First-principles data

formula & space group & system & functional & electronic density of states near the Fermi level (within about 0.4 eV) [states/eV per atom] \\
\hline
intermetallic Hf$_{5}$Ir$_{3}$ & P6$_{3}$/mcm & $\mathrm{Au_{Ir}}$ center, 8.33% Au doping & HSE & 0.664 \\